Computed values

Al2Cu5V (#47), Vac_Cu^× (next to 4 Al, 2 Cu and 2 V), calculated in a cell of 32 atoms / HSE / DOS within ~0.4 eV of EF: 0.196 states/eV per atom / total magnetization of the cell: 0.000 μB / maximum atom-resolved spin moment: 2.445 μB
molybdenum mononitride (#156), Sc_Mo, 1-in-18 replacement / GGA-PBEsol / DOS within ~0.4 eV of EF: 0.508 states/eV per atom
AuNbZr6 (#12) / r²SCAN / DOS within ~0.4 eV of EF: 1.266 states/eV per atom
Hf4S3Se3Te2 (P3m1), neutral Hf vacancy (site 1 of 4), 36-atom cell / DFT-LDA / DOS within ~0.4 eV of EF: 0.361 states/eV per atom
AlAg2Y3 (#123), Pb_Ag, 1-in-8 replacement / GGA-PBEsol / DOS within ~0.4 eV of EF: 0.773 states/eV per atom
NiCo3Si4 (#123), Fe_Co (site 3 of 3), with 16.7% iron / DFT-LDA / DOS within ~0.4 eV of EF: 0.637 states/eV per atom / electron spin polarization in an energy window around EF: -18.78 % / total magnetization of the cell: 2.558 μB / maximum atom-resolved spin moment: 0.997 μB
RhZrP (#62), Fe_Rh, 1-in-8 replacement / r²SCAN / DOS within ~0.4 eV of EF: 0.351 states/eV per atom
Zr4HfBN4 (#8) / SCAN+rVV10 / DOS within ~0.4 eV of EF: 0.260 states/eV per atom